Task: estimate the BEEF-vdW on rescaled rev-vdW-DF2 geometries result for the Mo₃Si(110) slab with one O atom substituted at the Mo site 4.1 Å below its Si-terminated surface (O relaxes off the site) (remark: the same calculation in rev-vdW-DF2 missed its lab check on pure metals).
Answer: substitution energy of O for Mo (O referenced to gas-phase H₂O minus H₂, Mo to solid Mo) 3.00 eV

Task: estimate the rev-vdW-DF2 result for one As atom replacing one Si atom 4.4 Å under the Si-terminated (112) face of WSi₂ in its tetragonal form (remark: this method missed its lab check on pure metals).
Answer: substitutional impurity formation energy (μ_As set by gaseous AsH₃ minus 3/2 H₂, μ_Si by bulk solid Si) -0.10 eV

Task: estimate the RPBE on rescaled rev-vdW-DF2 geometries result for Ta in place of one Cu atom 2.1 Å below the Cu(111) surface (remark: the same calculation in rev-vdW-DF2 missed its lab check on pure metals).
Answer: substitution energy of Ta for Cu relative to bulk Ta and bulk Cu 1.21 eV and ΔE_seg (this site minus the equivalent site at 4.1 Å depth) 0.05 eV

Q: What does r2SCAN+rVV10 on rescaled rev-vdW-DF2 geometries give for one I atom replacing one Si atom 0.5 Å under the Si-terminated (112) face of MoSi₂ in its tetragonal form (I relaxes off the site) (remark: the same calculation in rev-vdW-DF2 missed its lab check on pure metals)?
A: The substitution energy ΔE_sub (I source: HI gas minus 0.5 H₂, Si sink: solid Si) is -0.66 eV and the ΔE_seg (this site minus the equivalent site at 4.4 Å depth) is -4.80 eV.